Calculated properties

According to r2SCAN+rVV10, the reaction O-H* + Ru(dmbd)(CO)3 → O-Ru(CO)3(dmbd·H)* (Ru(dmbd)(CO)3 = tricarbonyl(2,3-dimethylbutadiene)ruthenium) at a full inhibitor layer of acetic acid (bound by AcOH + OH* → C2H3O2* + H2O; 3.4 per nm²), less one molecule per cell, on amorphous SiO2 with 4.1 OH per nm² (1.45 nm² cell) (remark: one patch of a glass that a learned potential made; the slab has a lower form) has a partial charge of the reacting O atom at the transition state from Bader analysis of -1.53 e, a partial charge of the reacting H atom at the transition state from Bader analysis of 0.28 e, a partial charge of the reacting Ru atom at the transition state from Bader analysis of 0.96 e and a partial charge of the reacting C atom at the transition state from Bader analysis of -0.23 e.
According to r2SCAN+rVV10, the reaction SiMe3Cl → SiC3H9* + Cl* (SiMe3Cl = chlorotrimethylsilane) on OH-terminated amorphous Al₂O₃ (7.2 OH nm⁻²) (1.11 nm² cell) (remark: one patch of a glass that a learned potential made; the slab has a lower form) has a partial charge of the reacting O atom at the transition state from Bader analysis of -1.44 e, a partial charge of the reacting Si atom at the transition state from Bader analysis of 2.93 e and a partial charge of the reacting Cl atom at the transition state from Bader analysis of -0.76 e.